Simulation summary

Crystal & Symmetry & System & Method & Result \\
\hline
Sr2PdSn3 & P3m1 & nonmagnetic calculation & r2SCAN & theoretical density 5.79 g/cm3; DOS at the Fermi level 0.795 per eV per atom \\
PrPdSb & P63/mmc & - & r2SCAN & theoretical density 8.23 g/cm3; signed distance to the hull of all other phases (positive above) 20 meV/atom; DOS at the Fermi level 0.33 per eV per atom \\
Nb3Te2 & I4/mmm & - & r2SCAN & theoretical density 7.60 g/cm3; signed distance to the hull of all other phases (positive above) 2 meV/atom; cohesive energy 5.18 eV per atom; DOS at the Fermi level 0.50 per eV per atom \\
TmCuTe2 & P3m1 & - & r2SCAN & theoretical density 7.35 g/cm3; signed distance to the hull of all other phases (positive above) 33 meV/atom \\
La6ZnSi2 & P-62m & - & r2SCAN & theoretical density 6.06 g/cm3; signed distance to the hull of all other phases (positive above) 18 meV/atom; cohesive energy 4.28 eV per atom; DOS at the Fermi level 1.07 per eV per atom \\
Ag2Au3Zn3 & P4mm & - & PBEsol & theoretical density 13.30 g/cm3; signed distance to the hull of all other phases (positive above) 24 meV/atom; DOS at the Fermi level 0.26 per eV per atom \\
La4Sb3S & R-3m & - & r2SCAN+rVV10 & theoretical density 6.13 g/cm3; signed distance to the hull of all other phases (positive above) 26 meV/atom; cohesive energy 5.28 eV per atom; DOS at the Fermi level 0.30 per eV per atom \\
LaMg3Rh & P21/m & - & r2SCAN & theoretical density 4.48 g/cm3; signed distance to the hull of all other phases (positive above) 24 meV/atom; cohesive energy 3.27 eV per atom; DOS at the Fermi level 0.45 per eV per atom \\